gaseous Mo(O)H2⁺, cation of: dihydridooxomolybdenum by ωB97M-V//ωB97X-D3(BJ) → ground-state multiplicity 2
Si-rich a-SiN:H with 13 at.% H (Si52N56H16 model), reaction Si-N + HF → Si-F + H-N of one molecule with one Si-N bond, at one 1.79 Å bond picked for a low product, with the attacked Si bonded to 3 N and 1 Si, and the leaving N to 3 Si at angles of 111° and 128° to the bond by PBE0-D3(BJ) on r2SCAN+rVV10 geometries (remark: the same calculation in r2SCAN+rVV10 missed its lab check on reaction energies; the glass is a bond-switching model) → energy of the product minus that of the free molecule plus the empty glass -1.83 eV
gaseous Ir(iPr-amd)3, iPr-amd: N,N'-diisopropylacetamidinato by ωB97M-V//PBE0-D3(BJ) → spin multiplicity of the ground state 1
AlN(0001) surface terminated by NH2 on three quarters of the top Al and by NH3 on the remaining quarter, reaction N-H* + hexyne → N-(hexyne·H)* (hexyne = 3-hexyne), 1.00 nm² slab cell, gas phase at 10 Pa by transition-state theory on rev-vdW-DF2//r2SCAN+rVV10 (remark: this method missed its lab check on sticking probabilities; a higher saddle may lie on the way; a lower path may exist; the polar slab has an unscreened field; the product can fall back, so it assumes a further step that takes 1 s) → log10 of net reaction events per site per second at 150 °C, disregarding competing reactions -17.6, log10 of net reaction events per site per second at 250 °C, disregarding competing reactions -14.5, log10 of net reaction events per site per second at 350 °C, disregarding competing reactions -12.8, log10 of net reaction events per site per second at 450 °C, disregarding competing reactions -12.8